hexagonal lanthana (space group P-3m1, No. 164), silicon atom occupying a lanthanum lattice site neighboring a germanium atom occupying a lanthanum lattice site, charge +1, spin 1/2, about C1 symmetry, nucleus: Ge with 3 O at 1.80 to 1.87 Å, part of the defect and with the most spin by DD-PBE0 on HSE06 geometries (remark: this charge is never the stable one) => ⁷³Ge NQCC (eQV_zz/h) -27.4 MHz, N↑ − N↓ in the atom's Voronoi cell 0.490 electrons
Cu (copper) (space group Fm-3m, No. 225), Mo-Ti complex formed by replacing two Cu atoms with one Mo and one Ti, 108-site supercell, 4.41 Å apart, on lattice sites 4.37 Å apart, sharing 2 host neighbours by r²SCAN => relaxation volume difference ΔΩ_rel (pair minus sum of isolated defects) -0.2 Å^3, largest displacement among the host lattice atoms 0.06 Å, q_Bader(Mo) 0.55 e, minimum Mo-Cu distance 2.56 Å, displacement of Mo from the ideal lattice site 0.01 Å, q_Bader(Ti) 1.38 e
amorphous In-Ga oxide (In:Ga = 1:2), O atom (bonded to 2 In and 2 Ga at 1.86 to 2.19 Å), defect-free, quenched sample 7 by LAK on r2SCAN geometries (remark: such values missed their lab check; a learned potential made the glass) => ¹⁷O quadrupolar coupling constant C_Q -1.42 MHz
Si (silicon) (space group Fd-3m, No. 227), substitutional Se on the Si site at a perfect 60° dislocation, Burgers vector 1/2⟨110⟩, line along ⟨110⟩, glide plane (111), core structure: glide set, with a 5/7 ring and its core atoms paired along the line, one defect per 15.4 Å of line by r²SCAN (remark: this method missed its lab check; the clean dislocation would itself be charged) => segregation energy from the bulk (charge state +1) to the dislocation core (charge state 0), Fermi level at mid-gap, sign chosen so that positive means attraction 1.32 eV
hydroxylated (-111) surface of monoclinic HfO₂ with 2.3 terminal OH/nm² and 2.3 bridging OH/nm², band of the Hf-O stretch of O bonded to Hf and Ta (mixed with the antisymmetric Hf-O stretch of O bonded to three Hf and Ta; one mode per cell) at the reacting site after the step O-H* + TaCl5 → O-TaCl4* + HCl, 1.3 nm² cell by r2SCAN+rVV10 (remark: such values missed their lab check in r2SCAN+rVV10; the product may have lower forms) => band position (harmonic approximation) 551 1/cm, harmonic wavenumber after deuteration (H → D) 551 1/cm
amorphous multicomponent oxide with In, Ga and Zn cations in a mole ratio of 3:2:1, O atom (bonded to 1 In, 1 Ga and 1 Zn at 1.86 to 2.11 Å), defect-free, quenched sample 3 by LAK on r2SCAN geometries (remark: such values missed their lab check; a learned potential made the glass) => ¹⁷O quadrupolar coupling constant C_Q 6.40 MHz
oxidation of the Ge–Si bond in the SiGe cluster model Ge(SiH₃)(OH)₂-SiH₃ by H₂O₂ in aqueous solution, no further explicit waters, etchant at 1 mol/L, multistep oxidation by PBE0-D3(BJ)/SMD//B3LYP-D4 (remark: this method missed its lab check; the change with temperature is unreliable; ωB97M-V's barriers for Ge and SiGe are far above those from measured etch rates) => log10(k_Eyring/s⁻¹) per bond at 80 °C with 1 mol/L etchant -4.9
F-43m CdTe host with phosphorus incorporated at 3.12% of the tellurium lattice positions (4.5×10²⁰ cm⁻³), periodic array of neutral dopants, at the undoped r2SCAN+rVV10 lattice by r²SCAN (remark: not checked against measurements) => average linear lattice strain if the cell were allowed to relax -0.352 %, solute lattice expansion coefficient (linear strain per solute number density) -7.80 Å^3, calculated energy gap change attributable purely to doping-induced lattice strain 0.034 eV
alpha-quartz SiO2 (space group P3221), B on Si's site next to Ge on Si's site, net spin 1 μB at charge 0 and 0 μB at charge -1 by DD-r2SCAN (remark: such values missed their lab check) => photon energy of vertical emission on electron capture at charge 0, if radiative 4.26 eV, vertical photoionization energy for electron emission from charge state -1 8.53 eV, E_em for hole capture at q = -1 (vertical, if radiative) 2.05 eV, vertical optical ionization energy, hole to the valence band, initial charge state 0 6.32 eV
oxidation of the Si–Si bond in the silicon cluster model SiF₃-SiH₂F by HO₂⁻ in aqueous solution, 3 further explicit waters, etchant at 1 mol/L, multistep oxidation by r2SCAN-D4/SMD//B3LYP-D4 (remark: this method missed its lab check) => ΔG(separated reactants → product complex) at 25 °C -643.4 kJ mol⁻¹
a free-standing (110) film of 6 cation layers cut from rutile (P42/mnm) TiO2, 2×1 cell, bare, doped with 2 Al for Ti and 1 O vacancy per 38 Å² cell, dopants in the outermost cation layer by r2SCAN+rVV10 (remark: not checked against measurements) => solution energy (taking up corundum and giving off rutile TiO2) 0.882 eV per Al, doping-induced change in the vacuum level difference (dopant-side surface minus opposite surface) -0.40 eV
bilayer of α-In₂Se₃-type In₂S₃ (fourfold side up) on α-In₂Se₃-type In₂S₃ (fourfold side down) sliding from AbBcA BaCcB to AbBcA CbAaC stacking, at -4% biaxial strain, sites lettered from the bottom, anions in capitals by rev-vdW-DF2 (remark: the same calculation in r2SCAN+rVV10 missed its lab check; a layer's own planes slip at some shifts, so it may keep its form only by symmetry) => shear domain-wall width w from the Frenkel-Kontorova (FK) model 3.73 nm
bare AlN(10-10), C atom (in C4H10Al; bonded to 3 H and C; C-C 1.54 Å) of reacted AlEt3 (split into C4H10Al (on Al and N) and C2H5 (on Al)), coverage 1.08 per nm² by PBEsol ΔSCF on r2SCAN+rVV10 geometries (remark: not checked against measurements; other products may be lower) => C 1s XPS chemical shift vs. C bonded to 3 H and one C in gaseous triethylaluminium -0.04 eV
W (space group Im-3m), ordered alloy with Ru on 1 of 16 W sites, neutral W15Ru cell of symmetry Pm-3m by r²SCAN => lattice constant a_avg expressed for the parent unit cell 3.158 Å
CHOH adsorbed on Rh(111) precovered with 1.3 (Cp) per nm², 1.57 nm² cell by r2SCAN+rVV10//rev-vdW-DF2 (remark: the same calculation in rev-vdW-DF2 missed its lab check on clean surfaces; the slab's lower magnetic state isn't used; the clean surface's cell may differ in width) => ΔE_ads relative to the clean surface (positive = weaker adsorption) 0.01 eV
Ia-3 In₂O₃ with 9.5×10²⁰ Pb atoms/cm³ occupying 3.12% of the In positions, periodic array of neutral dopants, site beside 6 O, at the undoped r2SCAN lattice, site symmetry 2, no spin-orbit coupling by LAK on r2SCAN geometries (remark: not checked against measurements; another form is close in energy, and other methods may prefer it; its carriers are neither clearly free nor bound; the conduction band edge is ill-defined) => energy shift upon doping of the lowest majority-spin level of the split conduction band minimum -0.345 eV, spectral weight carried by the lowest component of the split majority-spin conduction band edge 82 %, ΔE on doping (2nd-lowest sublevel of the split CB edge, majority spin) 1.115 eV, spectral weight of the second-lowest CBM-derived level (majority spin) 17 %